crystal, symmetry, theory, elastic constant C44 [GPa], Poisson's ratio (Hill average), longitudinal speed of sound in a polycrystal [km/s], transverse speed of sound in a polycrystal [km/s], elastic Debye temperature [K]
CdPbSnSe3, P3m1, PET-OMAD-S (machine-learned potential), 30.35, 0.316, 3.427, 1.776, 200.8